First-principles data

LDA run on KSnH3 (Pm-3m) (remark: doubtful) finished: density of states within about 0.2 eV of the Fermi level = 0.218 states/eV per atom
PBEsol run on InSbOF5 (C2/m) finished: volume = 15.8 Å³ per atom
r2SCAN run on cubic HfO2 finished: mean electron mass = 0.85 electron masses
HSE06@PBE run on Ge3SiO8 (P2/m) finished: theoretical smallest direct gap = 3.676 eV
PBEsol run on Y3SbTe6, 2D sheet finished: mean distance to the nearest neighbour = 2.953 Å, height between the outermost atoms = 7.229 Å, lattice constant a = 4.286 Å, lattice constant b = 7.455 Å, mean distance from the Y site to its 6 nearest neighbours = 3.059 Å
PBE run on MnFe2CoNi8 (Pmm2), +1.6% isotropic strain within the (010) plane finished: theoretical band gap = 0.00 eV
PET-MAD-S 1.6 (machine-learned potential) run on VW2MoSi8 (P2/m) (remark: without LO-TO splitting) finished: top optical phonon = 444 cm⁻¹
PBEsol run on MgSn2Cd2S5 (Imm2) finished: longest distance from S to its first shell of neighbours = 2.880 Å
PBE run on HfSi2O6 (C222) finished: volume = 17.3 Å³ per atom
PBE run on Mg16NiAl12 (R3m) finished: lattice constant a = 14.60 Å, lattice constant c = 9.205 Å
PBEsol run on Pb3Ge3WO12 (R3), -1% isotropic strain within the (0001) plane finished: strain normal to the (0001) plane = 0.812 %
PBEsol run on ordered In0.5Ga0.5N (R3m), 1 GPa finished: lattice constant a = 3.343 Å, lattice constant c = 16.52 Å, density = 6.625 g/cm³, mean distance to the nearest neighbour = 1.988 Å, mean distance from the N site to its 4 nearest neighbours = 2.055 Å